Computed values

According to PBEsol, Mg6Ti8N7 (P-3m1) has a density of 3.82 g/cm³, an energy above competing phases of 49 meV/atom and a states at Fermi level of 0.42 per eV per atom.

According to r2SCAN+rVV10, Zr(CO3)2 (zirconium(IV) carbonate) (Amm2) has a net moment of 0.00 μB/atom.

At the r²SCAN level, Na2TcPb (P4/mmm) shows a volume of 25.2 Å³/atom.

According to r²SCAN, Y4GaN5 (Pca21) has a net moment of 0.00 μB/atom.

At the r²SCAN level, CrHfN (P4/nmm) shows a volume of 12.2 Å³/atom.

At the r²SCAN level, Mn2Co2C (P4/mmm) shows a shear modulus of 78 GPa and a Young's modulus of 197 GPa.

According to r2SCAN+U, CuNiCoFeO4 (Pbca) has an energy of formation of -1.24 eV/atom.

According to r2SCAN+rVV10, GeS2 (germanium disulfide) (Cc) has a bulk modulus of 17 GPa. When GeS2 (amorphous) is measured, the bulk modulus is 13.5 GPa.

At the r2SCAN+rVV10 level, Ir3Pt2P2 (P63/mmc) shows a net moment of 0.00 μB/atom.

According to r²SCAN, SrSnNbN3 (P4/nmm) has a volume of 16.4 Å³/atom.

According to r²SCAN, MnCoNi2Ge2 (P-3m1) has a net moment of 0.00 μB/atom.

According to r²SCAN, Nb3N2 (P-31m) has an energy of formation of -1.14 eV/atom.

At the HSE06 level, CuFe2GeC2O4F12 (C2/c) shows a calculated band gap of 4.46 eV.

According to r²SCAN, HfMn (Pm-3m) has a shear modulus of 20 GPa and a Young's modulus of 55 GPa.

At the r²SCAN level, RbKPt (P63/mmc) shows a volume of 31.5 Å³/atom.

At the r²SCAN level, Mg3Hf5B8 (P-6m2) shows an energy of formation of -0.79 eV/atom.

According to r2SCAN+rVV10, NiMnS2 (P63mc) has a net moment of 0.75 μB/atom.

According to r²SCAN, MgFe2O4 (magnesium ferrite) (I-43d) has a magnetisation with spins free to turn of 0.00 T and a lead of the lowest order, collinear or not, over parallel spins of 317 meV per magnetic atom.

At the r2SCAN+rVV10 level, RuVO5 (Pnma) shows a largest atomic moment of 1.13 μB, a magnetisation of 0.00 T and a lead of parallel spins over the best other order of -198.7 meV per magnetic atom.

At the r²SCAN level, VWSi2 (P4/nmm) shows a volume of 13.5 Å³/atom.

At the r2SCAN+rVV10 level, In2S3 (indium sulfide) (R3m) (treated as non-magnetic) shows an energy of formation of -0.75 eV/atom. When In2S3 (I41/amd) is measured, the formation enthalpy is -355.6 kJ/mol (298 K).

At the r2SCAN+rVV10 level, NiBSb2 (I4/mmm) shows a net moment of 0.00 μB/atom.

At the r²SCAN level, Ge3SiTe5 (P21/c) shows a net moment of 0.00 μB/atom.

At the r²SCAN level, Sc2CrMoN5 (P-1) shows a largest atomic moment of 2.37 μB, a magnetisation of 0.00 T and a lead of parallel spins over the best other order of -93 meV per magnetic atom.

At the r2SCAN+DMFT at 600 K with a fixed double counting, paramagnetic level, Fe11Co2Pt3 (Pm-3m) (double counting: fixed, bands: r2scan, kelvin: 600) shows a paramagnet's gap by DMFT of 0.0 eV, a paramagnet's largest lasting local moment along one axis by DMFT of 2.43 μB and a largest instantaneous local moment along one axis by DMFT of 2.69 μB.

At the PBEsol level, a (0001) slab of Ti2Mn3Al (P63/mmc) (treated as non-magnetic) shows a work function of 4.00 eV.

According to r2SCAN+rVV10, RuXeF7 (P21/c) has a net moment of 0.00 μB/atom.

At the r²SCAN level, monoclinic lead phosphate (C2/c) shows an energy of formation of -2.06 eV/atom. Measurements on it find a formation enthalpy of -620.3 kcal/mol (single crystal, 298 K).

According to r2SCAN+U, Li2VO2F (lithium vanadium oxyfluoride) (Cmcm) has a bulk modulus of 107 GPa.

According to r²SCAN, Er2Fe15Co2 (R-3m) (remark: 4f moments left out) has a largest atomic moment of 2.83 μB, a magnetisation of 1.91 T, a size of the spin polarisation at Fermi level of 43 % and a lead of parallel spins over the best other order of 211 meV per magnetic atom.

At the r2SCAN+rVV10 level, PtMoS4 (P312) shows an energy of formation of -0.69 eV/atom.

At the r2SCAN+rVV10 level, PtCu2P2 (P-3m1) shows an energy of formation of -0.07 eV/atom.